Calculated properties

Formula & Symmetry & Functional & Remark & Energy of mixing from UN and HfN in the Fm-3m structure [meV/atom] \\
\hline
cubic HfU3N4 & Pm-3m & LDA (VWN) & doubtful: it includes the strain energy of another functional's geometry & -5.270 \\